formula & functional & remark & binding constant expressed as log10 K at 25 °C \\
\hline
displacement of H$_2$O from [Rh(NH$_3$)(H$_2$O)$_5$]³⁺ by NH$_3$ to form [Rh(NH$_3$)$_2$(H$_2$O)$_4$]³⁺ in aqueous solution & r²SCAN-D4/SMD//B3LYP-D4 with 12 explicit outer waters & the same calculation in ωB97M-V/SMD missed its lab check; the method's mean absolute error on like measurements is 2.9 log units & 9.0 \\